Computed values

Task: estimate the GGA-PBEsol result for iron cobalt germanide (FeCo4Ge) in No. 12 (remark: without LO-TO splitting).
Answer: highest optical phonon frequency at Γ 295 1/cm

Task: estimate the r2SCAN+SOC result for the intermetallic LuIrSn (10-10) surface in No. 189 (19.3 Å thick) (remark: doubtful).
Answer: electronic density of states near the Fermi level (within about 0.2 eV) 0.592 states/eV per atom

Q: What does r²SCAN give for BaSr2TiAl2O9 in No. 164?
A: The D_calc is 5.318 g/cm^3, the mean nearest-neighbour (NN) spacing is 2.084 Å, the a is 5.471 Å, the unit-cell edge length c is 6.726 Å, the average distance between Sr and its 12 nearest neighbours is 2.732 Å and the average distance between Ba and its 12 nearest neighbours is 2.753 Å.

Q: What does BEEF-vdW give for a Cu_{Ga}^{0} center (site 3 of 3) in intermetallic Sr2IrCu3Ga4 in No. 115 (supercell of 30 atoms)?
A: The electronic density of states near the Fermi level (within about 0.4 eV) is 0.491 states/eV per atom.

Q: What does HSE give for Sc3Al2As3Se3 in No. 25 (remark: doubtful: it includes the strain energy of another functional's geometry)?
A: The enthalpy of mixing ΔH_mix from the Pmm2 end members Al5As3Se3 and Sc5As3Se3 is 10.36 meV/atom.

Task: estimate the PET-OMat-S (machine-learned potential) result for TaNbPt2Si2 in Pmn21.
Answer: E_f -0.78 eV atom⁻¹

Q: What does GGA-PBEsol give for a Sn_{Bi} center (site 1 of 3) in ordered Hf0.25Zr0.75Bi in No. 59 (1-in-16 replacement)?
A: The substitution energy E_sub is 0.00 eV.

Task: estimate the MACE-MPA-0 (machine-learned potential) result for intermetallic La3Cu2Sn2 in No. 71.
Answer: arithmetic mean of the Voigt and Reuss shear moduli 18.56 GPa, Young's modulus (Voigt–Reuss–Hill average) 49.27 GPa, VRH Poisson's ratio 0.328, polycrystalline longitudinal elastic wave velocity vl 3.292 km/s, polycrystalline transverse sound velocity 1.667 km/s and Debye temperature (elastic) 183.8 K

Q: What does WC give for a (100)-oriented surface of magnesium silicide (Mg2Si) in No. 129 (10.3 Å thick)?
A: The electronic density of states near the Fermi level (within about 0.2 eV) is 0.325 states/eV per atom.

Task: estimate the MVS result for the NdOBr (100) surface in No. 129 (4.0 Å thick).
Answer: magnetic moment per atom 1.00 μ_B/atom

Task: estimate the r2SCAN+D3(BJ)-ATM result for a V_{N}^{0} center (site 2 of 4) in Hf3Zr2CN4 in No. 160 (relative to the pure elements, supercell of 30 atoms).
Answer: formation energy E_f 3.62 eV

Q: What does r2SCAN+rVV10 give for the (101) surface of CoSn2 in I4/mcm (10.2 Å film)?
A: The vacuum work function is 4.45 eV.

Task: estimate the GGA-PBEsol result for the ordered ZnS0.2Te0.8 (100) surface in No. 44 (4.2 Å thick).
Answer: electron affinity (EA) 3.02 eV

Task: estimate the r²SCAN result for the CaMg2P2O8 (10-11) surface in No. 147 (3.8 Å thick).
Answer: calculated electronic band gap 5.36 eV

Q: What does GGA-PBEsol give for the ordered MnCoSi0.5Ge0.5 (11-20) surface in No. 187 (4.0 Å thick)?
A: The vacuum work function is 4.70 eV.

Q: What does HSE give for the intermetallic BaPtGa (001) surface in No. 198 (10.2 Å thick)?
A: The vacuum work function is 2.89 eV.

Q: What does HSE give for a neutral Zn vacancy in CrCo2Zn2 in I4/mmm (25-atom cell)?
A: The electronic density of states near the Fermi level (within about 0.4 eV) is 0.520 states/eV per atom.

Q: What does r2SCAN+rVV10 give for a S_{Te} center (site 2 of 7) in HfPd3Te7Se in No. 156 (1-in-21 replacement)?
A: The electronic density of states near the Fermi level (within about 0.4 eV) is 0.403 states/eV per atom.

Task: estimate the r²SCAN result for an In_{Si} center (site 1 of 2) in delta′-SrSiO3 (1-in-8 replacement).
Answer: total spin magnetic moment of the cell 1 μ_B and maximum atom-resolved spin moment 0.711 μ_B

Q: What does HSE give for a V_{N}^{0} center (site 1 of 7) in yttrium scandium aluminum nitride (YSc5AlN7) in No. 8 (relative to the pure elements, supercell of 28 atoms) (remark: doubtful: it includes the strain energy of another functional's geometry)?
A: The formation energy E_f is 4.03 eV.

Q: What does r2SCAN+SOC give for Zr10CrSb4As in No. 5?
A: The electronic density of states near the Fermi level (within about 0.4 eV) is 0.784 states/eV per atom.

Task: estimate the r²SCAN result for a Mo_{Ta}^{0} center (site 2 of 3) in hafnium tantalum molybdenum carbide (Hf2Ta3Mo3C8) in No. 1 (supercell of 32 atoms) (remark: doubtful: the cells may differ in a second way, such as a distortion that only some of them made, so their differences needn't come from the stated change).
Answer: largest displacement of a host atom 0.184 Å

Task: estimate the HSE result for the intermetallic BaSr2Zn (110) surface in No. 99 (11.4 Å thick) (remark: doubtful: it includes the strain energy of another functional's geometry).
Answer: surface energy 0.40 J m-2

Task: estimate the GGA-PBEsol result for the (11-20) surface of SrPdSb in P63/mmc (6.7 Å film).
Answer: electronic density of states near the Fermi level (within about 0.4 eV) 0.941 states/eV per atom

Q: What does r²SCAN give for a Pt_{Au} center (next to 6 Bi and 2 Cu) in intermetallic Au2Cu4Sn3Bi3 in No. 156 (1-in-6 replacement) (remark: doubtful)?
A: The substitution energy E_sub is -0.72 eV.

Q: What does OFR2 give for a V_{N}^{0} center in ordered In0.5Ga0.5BN2 in No. 121 (supercell of 32 atoms) (remark: doubtful: the moment doesn't fit the electron count, so bands are partly filled on this k-mesh)?
A: The total spin magnetic moment of the cell is 0.785 μ_B and the maximum atom-resolved spin moment is 0.129 μ_B.

Q: What does vdW-DF-C09 give for a (001) surface slab of intermetallic RuFeIr3 (film thickness ~10 Å, plane indexed on the ordered lattice, Pt replacing the outermost Ir atoms)?
A: The calculated electronic band gap is 0.00 eV.

Q: What does GGA-PBEsol give for the ordered In0.6Ga0.4As0.4Sb0.6 (11-20) surface in No. 160 (4.4 Å thick)?
A: The ionisation energy is 4.94 eV.

Q: What does SevenNet-0 (machine-learned potential) give for SnPbSeTe in No. 119?
A: The atomic volume is 31.8 Å³ per atom.

Task: estimate the HSE12 result for a (10-10)-oriented surface of lead cadmium selenide (Pb2CdSe3) in No. 164 (7.3 Å thick).
Answer: calculated electronic band gap 1.68 eV

Task: estimate the DFT-LDA result for CuAg3Cd2Ge2Se4Te4 in No. 1 (remark: doubtful: it includes the strain energy of another functional's geometry).
Answer: enthalpy of mixing ΔH_mix from the C2 end members Ag2CdGeSe2Te2 and Cu2CdGeSe2Te2 2.058 meV/atom

Task: estimate the GGA-PBEsol result for ordered Ba0.75Sr0.25O2 in No. 69 (remark: doubtful).
Answer: effective mass of electrons 0.74 m_0